DFT results

r²SCAN predicts that the (110) surface of Fe3Ge in Fm-3m (8.0 Å film) has an electron work function of 4.6 eV.

optB88-vdW predicts that Cd substituting for Al (4-fold site) in La2CuZn4Al3 in P-4m2 (16.7% Cd) has a DOS within ~0.4 eV of EF of 0.510 states/eV per atom.